Computed values

With DFT (r2SCAN), we obtain for Mg$_2$Zr$_3$Pd$_3$ (P6$_3$/mcm) a reflectance (450 nm) of 54 %, a reflectance (550 nm) of 56 %, a reflectance (633 nm) of 60 % and a reflectance (650 nm) of 61 %.

With DFT (r2SCAN), we obtain for PbB$_4$S$_7$ (Pmn2$_1$) a field gradient Vzz (Pb) of -9.28 ×10²¹ V/m² and a field gradient's asymmetry (Pb) of 0.42.

Calculations on Ca$_5$LaIn$_6$ (Cmmm) with DFT (r2SCAN) yield a colour CIELAB (L*) of 81, a colour CIELAB (a*) of 1, a colour CIELAB (b*) of -2 and a colour CIELAB (C*) of 2.

With DFT (r2SCAN), we obtain for Ti$_4$MoC$_5$ (R$\bar{3}$m) a mean Bader basin volume (Ti) of 7.8 Å³, a mean Bader basin volume (Mo) of 10.9 Å³ and a mean Bader basin volume (C) of 11.9 Å³.

With DFT (r2SCAN), we obtain for MgOs$_2$O$_6$ (P4$_2$/mnm) a nearest neighbours (Os–O) of 1.93 Å and a nearest neighbours (Mg–O) of 2.07 Å.

With r2SCAN+rVV10, we obtain for C$_{20}$H$_{10}$Cl$_2$N$_2$O$_2$ (P$\bar{1}$) an elastic constant (C45) of -5.9 GPa, an elastic constant (C46) of -2.4 GPa and an elastic constant (C56) of -0.1 GPa.

With r2SCAN+rVV10, we obtain for CsYVS4 (P21/m) a site moments (V) of 0.84 μB.

Calculations on Sr2AgGa5 (Cmcm) with DFT (r2SCAN) yield a colour CIELAB (L*) of 80, a colour CIELAB (a*) of 0.00, a colour CIELAB (b*) of -1 and a colour CIELAB (C*) of 1.

With DFT (r2SCAN), we obtain for Ti$_2$FeCo (P4/mmm) a mean Bader basin volume (Ti) of 9.9 Å³, a mean Bader basin volume (Fe) of 16.6 Å³ and a mean Bader basin volume (Co) of 16.7 Å³.

Calculations on LaNi2GaN (Cmcm) with DFT (r2SCAN) yield a unscreened plasma energy of free electrons of 3.04 eV, a least unscreened plasma energy over polarisations of 2.70 eV, a lowest plasmon of 14.17 eV, a plasmonic quality −ε1/ε2 at 633 nm of 0.26, a sunlight absorbed by an opaque piece of 45 % and a daylight through a 10 nm film of 31 %.

Calculations on Ca2TiSiO6 (Fm-3m) with DFT (r2SCAN) yield an electron density of states mass of 3.9 m_e, an effective density of conduction states at 300 K of 1.9e+20 per cm³, a distance to the next conduction band of 0.00 eV, a hole mass of 1.7 m_e, a hole density of states mass of 4.5 m_e and an effective density of valence states at 300 K of 2.4e+20 per cm³.

Calculations on Au$_2$ZnSb (R$\bar{3}$m) with DFT (r2SCAN) yield a volume of 20 Å³ per atom.

With DFT (r2SCAN), we obtain for Zr$_2$IrGa$_2$ (P4/mbm) a field gradient Vzz (Zr) of -5.61 ×10²¹ V/m², a field gradient's asymmetry (Zr) of 0.53, a quadrupole coupling size (Zr) of 23.9 MHz, a highest NQR line (Zr) of 6.83 MHz, a field gradient Vzz (Ga) of 2.38 ×10²¹ V/m² and a field gradient's asymmetry (Ga) of 0.08.

With DFT (r2SCAN), we obtain for Nb11Ru (Immm) an absorption of a small sphere in water (400 to 700 nm) of 12 μm²/μm³ and an absorption of a small sphere in water (700 to 1350 nm) of 3.8 μm²/μm³.

With DFT (r2SCAN), we obtain for Sr$_2$Au$_2$Ga (C2/m) an interband ε2 (3 eV) of 8.4 and an interband ε2 (5 eV) of 4.9.

Calculations on TiMnFe (Imma) with DFT (r2SCAN) yield a site moments (Ti) of -1.11 μB, a site moments (Mn) of 2.60 μB and a site moments (Fe) of 2.15 μB.